DFT results

TaW4N5 [P-6m2], neutral W vacancy (site 1 of 2), 40-atom cell by DFT-r2SCAN → near-Fermi-level density of states (DOS, window half-width ≈ 0.4 eV) 0.322 states/eV per atom
orthorhombic ZrPdSb [#62], neutral Pd_Zr center, supercell of 24 atoms by DFT-r2SCAN → near-Fermi-level density of states (DOS, window half-width ≈ 0.4 eV) 0.435 states/eV per atom
(100)-oriented tetragonal SrYSb surface [#139], thickness t = 9.5 Å by DFT (LDA) → work function φ 2.3 eV
monoclinic La2NiZnO6 [#12], neutral V_Ni center, supercell of 40 atoms by DFT-r2SCAN → average outward movement of the atoms coordinating the defect site 0.141 angstrom, maximum atomic displacement in the host lattice 0.211 angstrom
tetragonal Zn2AlTe4 [#111], Sn_Al center, 1 in every 4 substituted by SCAN+rVV10 → near-Fermi-level density of states (DOS, window half-width ≈ 0.4 eV) 0.516 states/eV per atom
(0001)-oriented hexagonal RhCo3 surface [#194], thickness t = 6.1 Å by HSE03 → calculated band gap 0.0 eV
Ta2Co [I4/mcm], Pb substituting for Ta, 25% Pb by DFT-PBEsol → near-Fermi-level density of states (DOS, window half-width ≈ 0.4 eV) 0.863 states/eV per atom
trigonal Zr3Ti3SiAs2 [#157] by DFT-HSE06 → near-Fermi-level density of states (DOS, window half-width ≈ 0.4 eV) 0.344 states/eV per atom
triclinic In2SiS3 [#2] by DFT-HSE06 → calculated direct band gap 2.370 eV, hole conductivity effective mass (directional harmonic mean) 0.531 m₀
tetragonal Y2Pt9Ag [#123], neutral V_Y center, vs. pure elements, 24 atoms/cell by DFT-PBEsol → ΔEf 5.7 eV
cubic MgPtAs [#216], neutral As_Pt center, vs. pure elements, 48 atoms/cell by PBEsol+SOC (remark: doubtful: it includes the strain energy of another functional's geometry) → ΔEf 0.9 eV
monoclinic PtPdSe2S2 [#12] by r2SCAN+D3(BJ) → D_calc 6.904 g/cm^3, mean distance to the closest neighbouring atom 2.423 angstrom, a 11.44 angstrom, unit-cell parameter b 3.582 angstrom, lattice constant c 6.233 angstrom, cell angle beta (conventional cell) 99.37 degrees